Pt2Cu3 in C2/m by r2SCAN -> L* 83, redness (a*) 1, CIELAB b* 4, chroma (C*_ab) 4
Sr8Fe8O23 in I4/mmm by r2SCAN+U -> L* 54, redness (a*) 7, CIELAB b* -8, chroma (C*_ab) 10